Simulation summary

Q: What does PBEsol give for the (110) face of MgCa2Ba (P4/mmm, no. 123) (5.5 Å thick)?
A: The WF is 2.60 eV.

Q: What does HSE06 give for the (001) surface of TaRh (Pmma) (4.8 Å film) (remark: doubtful)?
A: The WF is 4.76 eV.

Task: estimate the HSE06 result for the (110) face of ZnRu2W (Fm-3m, no. 225) (4.3 Å thick).
Answer: WF 4.83 eV

Q: What does PBEsol give for the (110) face of Sn3ZnMg4 (P4/mmm, no. 123) (6.8 Å thick)?
A: The WF is 3.96 eV.

Task: estimate the vdW-DF-C09 result for a (100)-cut slab of Au4SrBa (~7 Å slab cut parallel to {11-20} of the hexagonal parent structure, with Ni occupying the outermost Au sites).
Answer: WF 2.48 eV

Task: estimate the HSE06 result for the (101) surface of Nb5Ir4Rh (P4/mmm) (5.6 Å film).
Answer: WF 4.02 eV

Task: estimate the HSE06 result for the (100) face of Cu5Rh (Cmmm, no. 65) (3.7 Å thick).
Answer: WF 4.62 eV

Task: estimate the v2-sregTM result for the (100) face of Rh2V (Pnma, no. 62) (10.3 Å thick).
Answer: WF 4.47 eV